Calculated properties

SiO₂ on (110)-oriented Si, O atom (bonded to 2 Si at 1.61 to 1.63 Å with an angle of 150°; 2.5 Å from the defect's centre; 0.2 Å into the amorphous SiO2 from the interface) at interstitial H (charge +1; 1.3 Å into the Si from the interface) in a stack | r²SCAN ΔSCF on HSE06 geometries (remark: atoms' shifts narrowly missed their lab check; one small model of the interface) | O 1s core-level shift relative to the same atom in the defect-free structure 0.98 eV
vitreous LaAlO₃, reaction Al-O + HCl → Al-Cl + H-O of one molecule with one Al-O bond, at a 1.79 Å scissile bond chosen as representative, where the attacked aluminum has 4 O ligands and the leaving oxygen binds 2 Al and 1 La at 93° and 126° to the bond | r²SCAN on r²SCAN+rVV10 geometries (remark: the same calculation in r2SCAN+rVV10 missed its lab check on reaction energies; a learned potential made the glass; other bonds change too; the search is unsure in glasses with a metal; the molecule falls apart with no barrier; the attacked bond doesn't fully break) | net reaction energy E_rxn (reference: molecule in vacuum and empty glass matrix, negative values favorable) 1.22 eV
free-standing (111) slab of monoclinic (P21/c) HfO₂ with 6 cation layers, bare, doped with 2 N for O and 1 O vacancy per 49 Å² cell, dopants in the second cation layer | LDA on r²SCAN+rVV10 geometries (remark: the same calculation in r2SCAN+rVV10 missed its lab check; includes a lasting rearrangement of the host; includes a move of the O vacancy to the surface) | segregation energy relative to the middle of the film (negative if favorable) -0.362 eV per N
hydrolytic scission of the Si–N linkage of Si(OSiH₃)₃-NHSiH₃, a molecular model of silicon oxynitride, facilitated by NH₃ in aqueous medium, 3 additional explicit H₂O, etchant at 1 mol L⁻¹, associative reaction path | LC-ωPBE-D3(BJ)/SMD//B3LYP-D4 (remark: this method missed its lab check) | ΔG of the reactant complex vs. separated reactants (25 °C) 32.5 kJ/mol | ΔG‡(TS1) vs. separated reactants (Si–O formation, 25 °C) 54.3 kJ/mol | free-energy difference at 25 °C (first intermediate, an adduct, minus separated reactants) 49.4 kJ/mol | relative Gibbs energy of the adduct INT2 (25 °C, separated reactants as zero) 29.1 kJ/mol | Gibbs free energy of TS3 (H transfer) relative to the separated reactants at 25 °C 54.9 kJ/mol | Gibbs free energy of the third intermediate (adduct) relative to the separated reactants at 25 °C 26.5 kJ/mol